First-principles data

C migration by the interstitial mechanism in wurtzite ZnO (P63mc) (path: the lowest for long-range travel within one plane, charge +4) was studied in hybrid DFT (HSE06) (remark: a rival form or path lies close; not checked against measurements), where its lowest principal value of the saddle's elastic dipole less the ground state's orientation average (positive if it expands the crystal) equals -5.4 eV, its middle principal value of the saddle's elastic dipole less the ground state's orientation average (positive if it expands the crystal) equals -2.4 eV and its highest principal value of the saddle's elastic dipole less the ground state's orientation average (positive if it expands the crystal) equals 1.8 eV.